DFT results

We ran HSE06 on an O vacancy with added S near the interface of amorphous SiO2 on amorphous InGaZnO4 (3.3 Å into the amorphous InGaZnO4 from interface 1) (remark: one site in one model; one charge is only metastable; the passivant doesn't stay bonded at the defect; includes a wider rearrangement of the stack; an unsure charge correction; its depth differs with its charge; this method missed its lab check) and found that its Et − Ev (+4/+3), a-InGaZnO4 is 4.18 eV.